Simulation summary

compound & symmetry & system & method & result \\
\hline
Ag₂Se₂SiTe₂Zn & C2 & - & r2SCAN+rVV10 & cell volume per atom 26.4 Å3/atom \\
CaCu5-type Cu₅Y & - & - & r2SCAN & average energy of a set of vacancies 1.24 eV \\
EuMgPd & Pnma & - & r2SCAN+rVV10 & density 6.80 g/cc; decomposition energy ΔEd (compound minus competing phases) -28 meV per atom; atomization energy per atom 3.47 eV/atom; total density of states (TDOS) at EF 0.60 per eV per atom \\
AsScTe & Pnma & temperature: 300 & r2SCAN & highest principal lattice thermal conductivity (LTC) at 300 K from an r2SCAN phonon BTE calculation 5.76 W m⁻¹ K⁻¹; isotopically pure average lattice thermal conductivity at 300 K (r2SCAN, BTE) 4.55 W m⁻¹ K⁻¹; 4-phonon to total scattering rate ratio for heat-carrying modes (phonon BTE, r2SCAN, 300 K) 4.1 %; phonon mean free path at 50% cumulative lattice thermal conductivity at 300 K (BTE, r2SCAN) 27.3 nm; r2SCAN-BTE κl ∥ a at 300 K 4.34 W m⁻¹ K⁻¹; component of the lattice thermal conductivity tensor along b at 300 K (DFT-r2SCAN, BTE) 5.76 W m⁻¹ K⁻¹ \\